Relaxed structures from a DFT study of these cases:
- S on N's site with added H near the interface of Al2O3 on GaN(0001)
- S on N's site near the interface of Al2O3 on GaN(0001)

They can include metastable forms and reference structures, such as a clean host or a free molecule. Learned potentials proposed many of the starting structures, and made any amorphous part.

A periodic cell (Al52Ga75H4N74O79S, charge +1), relaxed in HSE06:
285
Lattice="11.4785 0 0 -0.4415 11.47 0 -0.3313 -0.3754 23.6772" pbc="T T T"
N 7.854 5.499 0.034
N 0.792 10.093 0.031
N 8.735 2.456 0.104
N 2.525 4.006 0.074
N 10.95 4.788 0.119
N 6.539 0.173 0.23
N 0.334 1.686 0.176
N 4.75 6.268 0.153
N 6.961 8.557 0.15
N 3.906 9.369 0.177
N 1.682 7.066 0.251
N 10.04 7.838 0.28
N 9.155 10.891 0.279
Ga 5.159 1.484 0.661
Ga 2.156 2.188 0.676
Ga 10.472 3.003 0.743
Ga 7.354 3.739 0.66
Ga 4.318 4.472 0.725
Ga 2.545 10.628 0.73
Ga 8.299 0.731 0.842
Ga 1.222 5.245 0.784
Ga 9.567 6.012 0.778
Ga 6.552 6.753 0.76
Ga 3.487 7.578 0.793
Ga 0.334 8.365 0.812
Ga 5.668 9.831 0.817
Ga 10.964 11.34 0.789
Ga 8.682 9.087 0.876
N 2.111 2.189 2.65
N 5.186 1.444 2.657
N 10.498 2.962 2.697
N 7.399 3.73 2.668
N 4.322 4.494 2.69
N 1.227 5.266 2.745
N 9.598 6.027 2.731
N 6.527 6.79 2.726
N 3.449 7.57 2.732
N 0.343 8.346 2.748
N 2.541 10.621 2.701
N 10.953 11.38 2.736
N 8.288 0.691 2.772
N 8.723 9.093 2.803
N 5.65 9.857 2.757
Ga 3.436 0.932 3.328
Ga 0.354 1.701 3.344
Ga 5.646 3.214 3.318
Ga 2.573 3.954 3.291
Ga 10.907 4.743 3.318
Ga 7.833 5.502 3.346
Ga 4.762 6.275 3.342
Ga 1.68 7.081 3.326
Ga 6.508 0.187 3.355
Ga 8.725 2.482 3.355
Ga 10.056 7.807 3.377
Ga 6.957 8.57 3.394
Ga 3.874 9.362 3.357
Ga 0.795 10.121 3.39
Ga 9.18 10.885 3.388
N 6.52 0.18 5.308
N 3.428 0.933 5.296
N 0.351 1.702 5.314
N 8.742 2.466 5.318
N 5.648 3.22 5.286
N 2.568 3.957 5.257
N 10.907 4.74 5.279
N 7.843 5.517 5.306
N 4.751 6.287 5.308
N 1.671 7.078 5.282
N 10.067 7.803 5.339
N 6.969 8.584 5.342
N 3.87 9.357 5.315
N 0.784 10.112 5.341
N 9.189 10.879 5.342
Ga 1.227 5.259 5.638
Ga 8.289 0.675 5.948
Ga 5.191 1.443 5.938
Ga 7.411 3.734 5.938
Ga 4.324 4.493 5.91
Ga 6.524 6.796 5.941
Ga 3.435 7.573 5.937
Ga 5.64 9.869 5.945
Ga 11.39 -0.077 5.984
Ga 2.111 2.193 5.96
Ga 10.504 2.961 5.965
Ga 9.601 6.024 5.953
Ga 0.344 8.33 5.974
Ga 8.747 9.09 5.968
Ga 2.549 10.626 5.963
N -0.082 -0.07 7.946
N 8.289 0.649 7.904
N 5.183 1.443 7.893
N 2.116 2.152 7.935
N 10.489 2.925 7.939
N 7.437 3.735 7.895
N 4.363 4.494 7.867
S 1.208 5.258 7.934
N 9.554 6.034 7.917
N 6.515 6.822 7.889
N 3.452 7.606 7.899
N 0.332 8.364 7.941
N 8.769 9.086 7.923
N 5.649 9.885 7.895
N 2.538 10.61 7.919
Ga 8.715 2.409 8.542
Ga 5.684 3.214 8.502
Ga 4.76 6.299 8.502
Ga 6.982 8.617 8.515
Ga 3.903 9.388 8.541
Ga 6.519 0.193 8.552
Ga 3.444 0.886 8.588
Ga 0.349 1.678 8.647
Ga 2.776 3.787 8.65
Ga 7.789 5.54 8.56
Ga 10.061 7.792 8.599
Ga 0.777 10.135 8.617
Ga 9.195 10.874 8.577
Ga 10.624 4.673 8.697
Ga 1.738 7.325 8.69
N 5.64 3.255 10.426
N 4.779 6.318 10.424
N 6.992 8.668 10.446
N 6.493 0.246 10.498
N 3.405 0.922 10.542
N 8.744 2.449 10.478
N 7.809 5.534 10.524
N 3.86 9.377 10.482
N 9.224 10.883 10.524
N 0.352 1.64 10.642
N 2.625 3.959 10.558
N 10.845 4.734 10.61
N 1.706 7.056 10.61
N 10.075 7.749 10.551
N 0.806 10.023 10.582
Ga 1.223 5.216 11.007
Ga 7.399 3.715 11.061
Ga 4.408 4.558 11.112
Ga 6.514 6.878 11.083
Ga 3.515 7.598 11.124
Ga 8.774 9.111 11.102
Ga 5.64 9.925 11.074
Ga 8.282 0.664 11.176
Ga 5.16 1.519 11.168
Ga 10.467 2.902 11.194
Ga 2.545 10.611 11.221
Ga 2.131 2.192 11.255
Ga 9.514 6.035 11.316
Ga 0.326 8.256 11.3
Ga -0.51 11.268 11.309
H 8.323 0.619 12.714
O 1.088 5.035 12.834
O 6.597 7.404 12.84
O 4.807 1.943 12.927
O 7.319 3.369 12.877
O 4.786 4.783 12.943
O 3.901 7.513 12.909
O 9.086 8.964 12.926
O 5.333 10 12.883
O 1.831 2.461 13.075
O 10.387 2.996 13.107
O -0.239 10.707 13.098
O 2.559 10.839 13.1
O 9.025 6.14 13.155
O 0.226 7.853 13.185
Al 8.149 7.686 13.685
Al 5.603 3.297 13.76
Al 0.497 3.603 13.814
Al 5.311 8.393 13.827
Al 8.706 2.905 13.913
Al 4.046 6.077 13.938
Al 0.841 6.376 13.956
Al 4.166 10.894 13.95
Al 10.572 9.21 14.093
Al 1.131 11.143 14.324
Al 2.821 2.405 14.569
O 8.649 1.326 14.754
O -0.289 5.227 14.828
O 2.439 6.192 14.761
Al 9.333 5.744 14.94
O 6.974 8.63 14.863
O 5.524 0.484 15.011
O 4.122 3.579 15.01
O 4.262 9.428 14.985
O 5.096 6.873 15.073
O 9.64 7.632 15.111
O 3.035 0.744 15.229
O 0.414 0.789 15.185
O 6.667 2.978 15.225
O 8.972 4.027 15.196
O 0.703 9.629 15.241
O 9.444 10.254 15.223
Al 10.142 0.509 15.378
O 1.343 3.155 15.38
Al 7.021 1.169 15.596
O 7.528 5.949 15.675
Al 7.968 9.646 15.953
Al 6.509 7.331 16.142
Al 7.459 4.227 16.303
Al 4.498 0.841 16.507
Al 2.427 6.493 16.511
Al -0.156 5.067 16.636
O 7.253 11.098 16.558
Al 0.615 1.977 16.653
Al 4.344 3.956 16.741
Al 4.072 9.161 16.673
O 10.321 1.453 16.844
O 2.587 8.219 16.843
O 0.747 6.506 16.873
Al 0.972 9.09 16.894
O 9.735 5.828 16.959
Al 9.616 7.61 17.038
O 7.969 8.28 17.091
O 6.145 1.439 17.205
O 3.807 2.363 17.289
O 5.919 4.517 17.377
O 3.228 5.214 17.417
O 5.327 8.059 17.361
O 10.764 8.901 17.443
O -0.014 3.562 17.52
O 3.975 10.756 17.465
O 8.504 3.827 17.78
Al 9.555 2.465 18.035
Al 7.143 0.369 18.08
O 1.5 1.403 18.133
O 1.546 9.854 18.474
Al 9.059 5.36 18.704
O 8.491 1.189 18.757
Al 3.288 2.323 18.977
O 9.693 7.212 19
Al 5.066 7.685 19.075
Al 10.273 9.319 19.121
Al 1.529 -0.02 19.21
Al 5.885 4.642 19.207
O 5.904 10.798 19.252
O -0.635 11.03 19.313
Al 0.304 3.47 19.391
O 2.127 3.682 19.36
Al 2.922 5.324 19.376
O 4.641 6.018 19.427
O 3.738 8.818 19.428
O 8.681 10.126 19.366
Al 4.088 10.657 19.361
O 10.553 2.203 19.508
O 10.702 4.96 19.461
O 1.665 6.647 19.451
O 3.387 0.605 19.602
Al 9.855 0.507 19.682
O 4.795 3.279 19.671
O 7.53 5.209 19.707
Al 1.935 8.45 19.65
Al -0.202 6.669 19.817
O 6.492 8.104 19.944
Al 7.11 9.694 19.871
O 0.106 8.504 20.081
O 1.577 -0.28 21.135
O 6.727 2.099 21.339
O 0.531 3.626 21.314
O 3.038 5.142 21.301
O 3.974 10.626 21.32
O 9.313 0.633 21.413
O 3.399 2.287 21.548
Al 5.234 2.944 21.548
O 5.801 4.774 21.523
O 2.032 8.653 21.468
O 8.956 3.861 21.585
Al 7.597 5.132 21.644
O 10.777 6.323 21.558
O 7.239 9.76 21.64
Al 3.161 0.457 21.667
O 8.014 6.922 21.726
O 4.826 7.647 21.74
O 10.025 9.268 21.74
Al 0.472 9.596 21.76
Al 8.338 2.137 21.893
Al 2.232 3.646 21.854
Al 10.601 4.524 21.906
Al 6.628 8.072 21.887
Al 4.477 5.9 21.966
Al 3.659 9.008 21.997
Al 9.621 7.532 22.131
Al 8.762 10.48 22.136
H -0.021 1.282 22.834
H 6.244 -0.234 22.888
H 1.344 6.715 22.91
N 3.094 0.511 23.644
N 5.26 2.864 23.644

A periodic cell (Al52Ga75H4N74O79S, charge -1), relaxed in HSE06:
285
Lattice="11.4785 0 0 -0.4415 11.47 0 -0.3313 -0.3754 23.6772" pbc="T T T"
N 7.858 5.5 0.008
N 0.793 10.093 0.008
N 8.738 2.456 0.081
N 2.527 4.006 0.056
N 10.953 4.79 0.102
N 4.753 6.269 0.132
N 6.963 8.557 0.13
N 6.541 0.174 0.207
N 0.336 1.687 0.152
N 1.685 7.067 0.228
N 3.91 9.371 0.162
N 10.044 7.84 0.26
N 9.158 10.89 0.261
Ga 7.357 3.74 0.65
Ga 5.162 1.485 0.65
Ga 2.157 2.187 0.667
Ga 10.475 3.003 0.733
Ga 4.32 4.473 0.715
Ga 2.546 10.629 0.721
Ga 8.3 0.732 0.831
Ga 1.226 5.247 0.776
Ga 9.57 6.013 0.769
Ga 6.555 6.754 0.751
Ga 3.489 7.578 0.784
Ga 0.339 8.366 0.801
Ga 5.672 9.833 0.809
Ga 10.968 11.342 0.778
Ga 8.685 9.087 0.867
N 5.188 1.446 2.636
N 2.113 2.19 2.632
N 7.399 3.732 2.646
N 10.498 2.963 2.679
N 4.324 4.494 2.67
N 1.228 5.268 2.726
N 9.598 6.029 2.714
N 6.528 6.792 2.708
N 3.451 7.572 2.716
N 0.345 8.348 2.732
N 5.653 9.859 2.742
N 2.542 10.622 2.682
N 10.953 11.381 2.718
N 8.288 0.692 2.755
N 8.723 9.094 2.788
Ga 3.438 0.934 3.321
Ga 0.355 1.702 3.338
Ga 8.725 2.483 3.348
Ga 5.647 3.215 3.312
Ga 2.574 3.956 3.285
Ga 10.909 4.744 3.312
Ga 7.834 5.502 3.341
Ga 4.763 6.275 3.337
Ga 1.682 7.082 3.322
Ga 6.509 0.189 3.35
Ga 10.058 7.808 3.373
Ga 6.958 8.57 3.39
Ga 3.875 9.364 3.352
Ga 0.796 10.123 3.384
Ga 9.181 10.887 3.383
N 2.571 3.957 5.246
N 6.522 0.18 5.3
N 3.432 0.932 5.284
N 0.352 1.702 5.303
N 8.741 2.466 5.307
N 5.65 3.22 5.276
N 10.908 4.741 5.269
N 7.844 5.517 5.297
N 4.753 6.286 5.298
N 1.673 7.08 5.273
N 10.067 7.804 5.33
N 6.97 8.584 5.335
N 3.873 9.356 5.306
N 0.786 10.113 5.331
N 9.189 10.879 5.333
Ga 1.229 5.26 5.637
Ga 8.29 0.677 5.947
Ga 5.192 1.444 5.937
Ga 7.412 3.735 5.937
Ga 4.326 4.493 5.909
Ga 6.525 6.796 5.94
Ga 3.437 7.573 5.935
Ga 5.641 9.87 5.945
Ga 11.391 -0.076 5.981
Ga 2.113 2.193 5.954
Ga 10.504 2.961 5.96
Ga 9.603 6.024 5.95
Ga 0.344 8.332 5.971
Ga 8.748 9.091 5.967
Ga 2.55 10.627 5.96
N -0.084 -0.069 7.945
N 8.288 0.652 7.906
N 5.183 1.445 7.894
N 2.115 2.152 7.931
N 10.486 2.925 7.936
N 7.433 3.738 7.896
N 4.363 4.497 7.868
S 1.209 5.26 7.935
N 9.554 6.037 7.916
N 6.516 6.824 7.891
N 3.453 7.607 7.899
N 0.329 8.367 7.94
N 8.766 9.089 7.923
N 5.647 9.888 7.898
N 2.538 10.612 7.918
Ga 8.714 2.413 8.543
Ga 5.681 3.215 8.506
Ga 4.76 6.301 8.502
Ga 6.981 8.619 8.515
Ga 3.9 9.389 8.543
Ga 6.518 0.196 8.554
Ga 3.443 0.889 8.588
Ga 0.349 1.68 8.646
Ga 7.791 5.541 8.561
Ga 10.06 7.794 8.599
Ga 0.777 10.136 8.618
Ga 9.194 10.877 8.577
Ga 2.777 3.783 8.652
Ga 10.622 4.672 8.699
Ga 1.738 7.331 8.694
N 5.642 3.255 10.438
N 4.779 6.32 10.43
N 6.492 0.247 10.507
N 8.742 2.446 10.486
N 7.808 5.535 10.532
N 6.992 8.668 10.453
N 3.861 9.377 10.492
N 9.222 10.884 10.53
N 3.407 0.92 10.551
N 2.628 3.956 10.567
N 10.844 4.733 10.619
N 1.704 7.053 10.622
N 10.073 7.749 10.559
N 0.806 10.023 10.591
N 0.351 1.637 10.651
Ga 1.222 5.211 11.007
Ga 7.401 3.716 11.063
Ga 4.406 4.56 11.113
Ga 6.513 6.88 11.079
Ga 3.51 7.597 11.124
Ga 8.775 9.111 11.098
Ga 5.639 9.926 11.07
Ga 8.282 0.662 11.177
Ga 5.156 1.52 11.174
Ga 2.127 2.189 11.25
Ga 10.467 2.901 11.19
Ga 2.542 10.611 11.222
Ga 9.514 6.033 11.317
Ga 0.326 8.254 11.3
Ga -0.509 11.27 11.309
H 8.31 0.622 12.718
O 1.09 5.025 12.844
O 6.585 7.401 12.846
O 4.805 1.945 12.945
O 7.317 3.372 12.89
O 3.893 7.514 12.919
O 9.078 8.967 12.935
O 5.34 9.996 12.89
O 4.787 4.786 12.955
O 1.832 2.453 13.084
O 10.387 2.989 13.122
O -0.245 10.701 13.11
O 2.56 10.844 13.117
O 9.009 6.142 13.17
O 0.218 7.856 13.205
Al 8.139 7.687 13.678
Al 5.604 3.304 13.759
Al 0.502 3.589 13.808
Al 5.305 8.387 13.822
Al 8.713 2.906 13.909
Al 4.036 6.076 13.942
Al 0.833 6.371 13.95
Al 4.173 10.886 13.944
Al 10.569 9.208 14.086
Al 1.128 11.149 14.317
Al 2.826 2.41 14.569
O 8.641 1.332 14.764
O -0.3 5.236 14.835
O 2.427 6.194 14.77
Al 9.324 5.747 14.939
O 6.969 8.625 14.869
O 5.515 0.477 15.018
O 4.117 3.587 15.021
O 4.258 9.422 14.986
O 5.088 6.868 15.081
O 9.635 7.634 15.125
O 0.407 0.798 15.171
O 6.651 2.978 15.24
O 8.964 4.026 15.202
O 9.441 10.252 15.229
O 3.022 0.761 15.255
O 0.709 9.646 15.252
Al 10.137 0.507 15.366
O 1.341 3.161 15.388
Al 7.01 1.171 15.596
O 7.52 5.945 15.692
Al 7.965 9.642 15.953
Al 6.502 7.329 16.141
Al 7.456 4.223 16.31
Al 4.485 0.841 16.509
Al 2.415 6.484 16.518
Al 0.612 1.965 16.641
Al -0.169 5.05 16.632
O 7.244 11.093 16.554
Al 4.349 3.954 16.748
Al 4.063 9.153 16.671
O 10.32 1.427 16.846
O 2.574 8.213 16.847
O 0.748 6.464 16.92
Al 0.974 9.114 16.898
O 9.728 5.828 16.964
Al 9.615 7.612 17.034
O 7.967 8.281 17.097
O 6.138 1.433 17.209
O 3.809 2.366 17.304
O 5.922 4.513 17.391
O 3.239 5.217 17.421
O 5.324 8.059 17.359
O 10.771 8.896 17.444
O -0.048 3.539 17.512
O 3.971 10.75 17.46
O 8.506 3.821 17.782
Al 9.572 2.467 18.023
Al 7.146 0.369 18.075
O 1.485 1.394 18.123
O 1.553 9.863 18.473
O 8.493 1.193 18.745
Al 9.062 5.359 18.698
Al 3.309 2.331 18.997
O 9.698 7.222 19
Al 5.067 7.685 19.072
Al 10.268 9.305 19.125
Al 1.525 -0.017 19.206
Al 5.892 4.648 19.221
O 5.904 10.796 19.243
O 2.126 3.682 19.337
O 8.676 10.126 19.336
O -0.637 11.019 19.312
Al 0.306 3.464 19.384
O 10.711 4.962 19.439
Al 2.927 5.322 19.368
O 4.644 6.02 19.423
O 3.74 8.819 19.411
Al 4.086 10.657 19.352
O 10.557 2.195 19.506
O 1.678 6.648 19.455
O 3.39 0.605 19.586
Al 1.941 8.451 19.643
Al 9.854 0.501 19.667
O 4.801 3.283 19.671
O 7.54 5.217 19.698
Al -0.191 6.666 19.802
O 6.499 8.102 19.928
Al 7.112 9.691 19.856
O 0.117 8.5 20.069
O 1.58 -0.278 21.119
O 6.734 2.104 21.31
O 0.534 3.63 21.295
O 3.046 5.134 21.284
O 3.976 10.626 21.3
O 9.309 0.628 21.392
O 3.392 2.286 21.515
O 5.809 4.78 21.495
O 10.781 6.321 21.538
O 2.041 8.661 21.454
Al 5.242 2.945 21.551
O 8.964 3.861 21.562
Al 7.606 5.136 21.643
O 7.241 9.761 21.62
Al 3.162 0.457 21.66
O 8.02 6.927 21.706
O 4.828 7.65 21.716
O 10.022 9.268 21.704
Al 0.477 9.598 21.75
Al 2.232 3.646 21.85
Al 8.342 2.138 21.877
Al 10.605 4.524 21.901
Al 6.632 8.073 21.879
Al 4.48 5.902 21.952
Al 3.665 9.012 21.992
Al 9.627 7.532 22.116
Al 8.763 10.48 22.125
H -0.018 1.282 22.811
H 6.247 -0.235 22.866
H 1.347 6.715 22.887
N 3.097 0.511 23.621
N 5.261 2.866 23.611

A periodic cell (Al52Ga75H5N74O79S), relaxed in r2SCAN:
286
Lattice="11.4785 0 0 -0.4415 11.47 0 -0.3313 -0.3754 23.6772" pbc="T T T"
N 7.856 5.501 0.019
N 0.794 10.095 0.018
N 8.733 2.457 0.086
N 2.527 4.008 0.069
N 10.949 4.792 0.106
N 4.755 6.268 0.142
N 6.966 8.556 0.144
N 6.541 0.173 0.213
N 0.336 1.687 0.155
N 1.685 7.071 0.236
N 3.912 9.371 0.173
N 10.042 7.842 0.271
N 9.157 10.889 0.272
Ga 5.164 1.485 0.654
Ga 2.158 2.188 0.669
Ga 10.472 3.005 0.729
Ga 7.354 3.741 0.655
Ga 4.322 4.473 0.721
Ga 2.546 10.626 0.727
Ga 8.301 0.731 0.833
Ga 1.222 5.25 0.775
Ga 9.567 6.016 0.774
Ga 6.555 6.754 0.762
Ga 3.493 7.578 0.788
Ga 0.336 8.369 0.808
Ga 5.673 9.831 0.816
Ga 10.966 11.341 0.781
Ga 8.686 9.088 0.88
N 5.192 1.446 2.642
N 2.115 2.19 2.633
N 10.496 2.964 2.677
N 7.395 3.736 2.652
N 4.326 4.497 2.677
N 1.228 5.274 2.726
N 9.596 6.033 2.719
N 6.529 6.792 2.723
N 3.455 7.572 2.722
N 0.342 8.354 2.74
N 2.541 10.618 2.69
N 10.954 11.383 2.721
N 8.29 0.688 2.757
N 8.727 9.096 2.803
N 5.654 9.858 2.751
Ga 3.442 0.931 3.316
Ga 0.354 1.704 3.335
Ga 8.717 2.482 3.339
Ga 5.645 3.217 3.319
Ga 2.574 3.959 3.279
Ga 10.906 4.748 3.305
Ga 4.763 6.274 3.348
Ga 1.683 7.091 3.318
Ga 6.512 0.188 3.354
Ga 7.836 5.503 3.352
Ga 10.059 7.807 3.385
Ga 6.96 8.572 3.401
Ga 3.876 9.363 3.357
Ga 0.793 10.129 3.396
Ga 9.186 10.89 3.395
N 2.568 3.965 5.231
N 6.523 0.179 5.301
N 3.441 0.925 5.267
N 0.351 1.712 5.288
N 8.719 2.464 5.284
N 5.64 3.224 5.281
N 10.906 4.748 5.251
N 7.848 5.518 5.306
N 4.752 6.286 5.308
N 1.674 7.098 5.26
N 10.07 7.803 5.342
N 6.974 8.586 5.344
N 3.874 9.358 5.309
N 0.781 10.127 5.342
N 9.199 10.886 5.344
Ga 1.227 5.271 5.619
Ga 5.192 1.443 5.939
Ga 2.122 2.192 5.932
Ga 10.484 2.965 5.931
Ga 7.405 3.735 5.942
Ga 4.311 4.492 5.929
Ga 6.528 6.794 5.95
Ga 3.435 7.575 5.939
Ga 5.642 9.87 5.949
Ga -0.081 -0.047 6.018
Ga 8.291 0.678 5.95
Ga 9.611 6.018 5.976
Ga 0.345 8.343 5.981
Ga 8.755 9.096 5.979
Ga 2.551 10.63 5.965
N 10.4 2.922 7.849
N 8.286 0.639 7.902
N 5.2 1.436 7.889
N 2.179 2.12 7.859
N 7.406 3.74 7.893
N 4.326 4.489 7.88
S 1.222 5.326 7.876
N 9.581 6.012 7.935
N 6.52 6.817 7.894
N 3.462 7.612 7.897
N 0.327 8.396 7.944
N 8.779 9.093 7.928
N 5.653 9.882 7.896
N 2.545 10.602 7.918
N -0.066 0.002 7.975
Ga 8.693 2.412 8.527
Ga 5.655 3.22 8.507
Ga 4.755 6.287 8.502
Ga 6.99 8.616 8.515
Ga 3.907 9.387 8.546
Ga 6.526 0.19 8.555
Ga 3.457 0.884 8.572
Ga 7.809 5.532 8.563
Ga 10.066 7.781 8.602
Ga 0.766 10.174 8.626
Ga 9.22 10.896 8.585
Ga 0.381 1.84 8.7
Ga 2.685 3.774 8.668
Ga 10.699 4.608 8.715
Ga 1.738 7.351 8.686
H 0.732 3.384 9.373
N 5.653 3.247 10.435
N 4.774 6.32 10.425
N 6.984 8.661 10.448
N 6.493 0.241 10.501
N 3.404 0.92 10.537
N 8.754 2.442 10.474
N 7.796 5.535 10.531
N 3.856 9.37 10.489
N 9.211 10.87 10.532
N 2.668 3.957 10.599
N 1.697 7.036 10.606
N 10.064 7.751 10.557
N 0.802 10.007 10.591
N 10.806 4.754 10.66
N 0.335 1.552 10.755
Ga 1.213 5.176 10.991
Ga 7.413 3.708 11.059
Ga 4.424 4.556 11.116
Ga 6.502 6.874 11.078
Ga 3.5 7.586 11.123
Ga 8.764 9.105 11.099
Ga 5.637 9.922 11.073
Ga 8.287 0.661 11.18
Ga 5.156 1.515 11.166
Ga 10.489 2.887 11.195
Ga 2.535 10.611 11.213
Ga 2.111 2.183 11.257
Ga 9.499 6.037 11.325
Ga 0.323 8.24 11.292
Ga -0.525 11.235 11.347
H 8.315 0.616 12.715
O 1.109 5.02 12.837
O 6.562 7.402 12.842
O 4.829 1.915 12.946
O 7.335 3.364 12.885
O 3.873 7.503 12.919
O 9.062 8.958 12.934
O 5.328 10.003 12.886
O 4.821 4.786 12.951
O 1.848 2.455 13.096
O 10.396 2.992 13.129
O -0.254 10.66 13.131
O 2.551 10.846 13.099
O 8.993 6.142 13.169
O 0.216 7.84 13.187
Al 8.114 7.683 13.677
Al 5.619 3.295 13.754
Al 0.511 3.59 13.81
Al 5.282 8.394 13.824
Al 8.73 2.903 13.912
Al 4.038 6.059 13.943
Al 0.846 6.366 13.939
Al 4.164 10.916 13.942
Al 10.557 9.18 14.099
Al 1.128 11.127 14.318
Al 2.826 2.406 14.583
O 8.652 1.327 14.769
O -0.293 5.238 14.83
O 2.429 6.184 14.775
Al 9.332 5.746 14.933
O 6.958 8.627 14.873
O 5.535 0.472 15.028
O 4.12 3.594 15.007
O 4.238 9.434 14.979
O 5.077 6.867 15.086
O 9.654 7.632 15.122
O 3.044 0.743 15.241
O 0.417 0.785 15.179
O 6.657 2.978 15.24
O 8.977 4.023 15.207
O 9.437 10.24 15.239
O 0.721 9.623 15.256
Al 10.144 0.495 15.374
O 1.344 3.16 15.401
Al 7.023 1.174 15.607
O 7.525 5.947 15.674
Al 7.953 9.645 15.965
Al 6.498 7.323 16.145
Al 7.461 4.225 16.306
Al 4.499 0.838 16.512
Al 2.419 6.484 16.522
Al 0.612 1.964 16.649
Al -0.164 5.05 16.632
O 7.246 11.098 16.578
Al 4.351 3.961 16.735
Al 4.064 9.159 16.667
O 10.322 1.419 16.858
O 0.75 6.467 16.93
O 2.584 8.209 16.863
Al 0.983 9.108 16.908
O 9.731 5.829 16.971
Al 9.622 7.614 17.034
O 7.969 8.273 17.1
O 6.14 1.448 17.222
O 3.806 2.369 17.282
O 5.923 4.527 17.38
O 3.239 5.213 17.425
O 5.326 8.066 17.361
O -0.052 3.541 17.522
O 10.776 8.899 17.45
O 3.974 10.753 17.468
O 8.502 3.822 17.787
Al 9.572 2.468 18.031
Al 7.143 0.382 18.095
O 1.504 1.397 18.127
O 1.563 9.863 18.484
Al 9.059 5.364 18.702
O 8.492 1.203 18.767
Al 3.288 2.324 18.969
O 9.698 7.228 19.014
Al 5.071 7.684 19.072
Al 10.266 9.303 19.129
Al 1.528 -0.018 19.213
Al 5.889 4.644 19.209
O 2.123 3.682 19.343
O 8.676 10.129 19.346
O 5.903 10.802 19.259
O -0.632 11.019 19.314
Al 0.303 3.469 19.395
Al 2.926 5.32 19.371
O 4.645 6.019 19.432
O 3.748 8.818 19.434
Al 4.09 10.659 19.361
O 10.564 2.194 19.517
O 10.702 4.961 19.465
O 1.678 6.646 19.466
O 3.393 0.609 19.6
Al 9.859 0.502 19.675
O 4.793 3.279 19.663
O 7.532 5.22 19.703
Al 1.947 8.448 19.653
Al -0.189 6.669 19.814
O 6.504 8.095 19.934
Al 7.11 9.69 19.86
O 0.12 8.506 20.08
O 1.579 -0.274 21.135
O 6.725 2.084 21.316
O 0.534 3.624 21.312
O 3.041 5.136 21.296
O 3.982 10.63 21.32
O 9.317 0.629 21.406
O 3.397 2.29 21.542
Al 5.235 2.938 21.541
O 5.805 4.769 21.511
O 2.042 8.657 21.471
O 8.957 3.859 21.568
Al 7.6 5.136 21.64
O 10.79 6.327 21.556
O 7.237 9.762 21.631
Al 3.166 0.461 21.667
O 8.021 6.924 21.717
O 4.833 7.648 21.733
O 10.021 9.269 21.719
Al 0.475 9.596 21.754
Al 8.339 2.133 21.875
Al 2.232 3.646 21.859
Al 10.602 4.526 21.898
Al 6.634 8.072 21.884
Al 4.48 5.9 21.957
Al 3.67 9.011 21.998
Al 9.628 7.533 22.124
Al 8.76 10.48 22.133
H -0.017 1.28 22.811
H 6.244 -0.235 22.87
H 1.348 6.724 22.892
N 3.097 0.51 23.635
N 5.263 2.864 23.624
